Calculated properties

| formula | symmetry | functional | remark | structural energy difference relative to the Pm-3n form [meV per atom] |
|---|---|---|---|---|
| MgNb3 | Pm-3m | DFT-PBE | doubtful: it includes the strain energy of another functional's geometry | 6.740 |